Sn4Bi [R-3m, no. 166] | r²SCAN, from the Fermi surface | directionally averaged Drude plasma energy: 8.02 eV
RbGaSi7Te12 [P1] | PBEsol | ρ_calc: 3.37 g/cm³ | decomposition energy (negative if stable): 39 meV atom⁻¹
ThCr2Si2-type RbCo2Se2 [I4/mmm, no. 139] | r²SCAN | ρ_calc: 5.46 g/cm³ | decomposition energy (negative if stable): 55 meV atom⁻¹ | cohesion energy: 3.65 eV atom⁻¹
Ca2CuNiN2 [P4_2/mnm, no. 136] | r²SCAN | heat of formation: -0.69 eV atom⁻¹